- Mo-Ni-Al compound Mo2NiAl3 (space group R-3m, rhombohedral): PBEsol E_form -0.35 eV atom⁻¹
- Nb3Ta2CN4 (space group P-6m2, hexagonal): PBEsol E_form -1.14 eV atom⁻¹
- CsAu3S2 (space group P-3m1): r²SCAN E_form -0.58 eV atom⁻¹
- Lu-Mg compound Lu2Mg (space group P63/mmc, hexagonal): SG4 E_form 0.05 eV atom⁻¹
- HfTiMoNi (space group F-43m): r2SCAN+rVV10 E_form -0.24 eV atom⁻¹
- η-Hf3N2 (space group R-3m, rhombohedral): r2SCAN+SOC E_form -1.61 eV atom⁻¹
- cobalt nickel silicide (CoNiSi2) (space group Pmn21, orthorhombic): optB86b-vdW (remark: doubtful: it includes the strain energy of another functional's geometry) E_form -0.53 eV atom⁻¹
- Na2CaSbH (space group P4/mmm): PET-MAD-S 1.6 (machine-learned potential) E_form -0.71 eV atom⁻¹
- Cs2SeF2Cl4 (space group I4/mmm, tetragonal): rMS-RPBEl E_form -1.44 eV atom⁻¹
- caesium lithium sulphate (space group F-43m, cubic): HSE06 E_form -2.04 eV atom⁻¹
- Sc-Nb-Mn compound ScNb2Mn3 (space group P4/mmm, tetragonal): PET-OMat-S (machine-learned potential) E_form -0.07 eV atom⁻¹
- zirconium niobium carbide (ZrNbC2) (space group R-3m, rhombohedral): MS2 (remark: doubtful: it includes the strain energy of another functional's geometry) E_form -0.80 eV atom⁻¹
- Al2Ga3N4P (space group Cm, monoclinic): WC (remark: doubtful: it includes the strain energy of another functional's geometry) E_form -0.71 eV atom⁻¹
- W-Rh compound WRh5 (space group P-62m, hexagonal): LDA E_form -0.20 eV atom⁻¹
- NaCl-type gallium mononitride: RPA@r2SCAN E_form -0.16 eV atom⁻¹; vs expt.: GaN (P63mc): formation enthalpy -160 kJ/mol
- Ta-Nb-Pd compound Ta2NbPd (space group P4/mmm, tetragonal): r²SCAN E_form -0.11 eV atom⁻¹
- zinc iridium fluoride (ZnIrF6) (space group R-3, rhombohedral): r²SCAN E_form -2.01 eV atom⁻¹
- HfTiCN (space group Pmn21): r2SCAN+D3(BJ) E_form -1.18 eV atom⁻¹
- Pd-Ag-Zn compound Pd2AgZn (space group Fm-3m, cubic): r2SCAN+rVV10 E_form -0.32 eV atom⁻¹
- lithium iron zirconium oxide (LiFeZr2O6) (space group R3, rhombohedral): WC (remark: doubtful: it includes the strain energy of another functional's geometry) E_form -2.63 eV atom⁻¹
- Pt2CuZn (space group Pmm2): PBEsol E_form -0.28 eV atom⁻¹
- calcium copper boride (CaCuB) (space group P-6m2, hexagonal): LDA E_form 0.11 eV atom⁻¹
- Rh-Ag-Sn compound Rh2AgSn (space group Fm-3m, cubic): r2SCAN-L E_form -0.22 eV atom⁻¹
- cesium lead bismuth bromide (CsPbBiBr6) (space group P312, trigonal): r2SCAN+D3(BJ) (remark: doubtful: it includes the strain energy of another functional's geometry) E_form -1.37 eV atom⁻¹
- Sr-Ca-Ag compound SrCa2Ag (space group P4mm, tetragonal): r²SCAN E_form -0.13 eV atom⁻¹
- strontium calcium arsenide (Sr3Ca5As4) (space group C2, monoclinic): PBEsol E_form -0.90 eV atom⁻¹
- Zr3Te3SSe2 (space group Cm, monoclinic): r²SCAN (remark: doubtful: it includes the strain energy of another functional's geometry) E_form -1.35 eV atom⁻¹
- CdZnSe2 (space group Cm): optB86b-vdW (remark: doubtful: it includes the strain energy of another functional's geometry) E_form -0.61 eV atom⁻¹
- barium copper oxide (Ba2Cu3O5) (space group Cmmm, orthorhombic): optPBE-vdW E_form -1.63 eV atom⁻¹
- CdMnS2 (space group Pmm2): MACE-MPA-0 (machine-learned potential) (remark: not the ground state) E_form -0.60 eV atom⁻¹
- SrSeS (space group Cmcm, orthorhombic): rev-vdW-DF2 E_form -1.42 eV atom⁻¹
- SnGeSi2O8 (space group Immm, orthorhombic): PBEsol E_form -2.20 eV atom⁻¹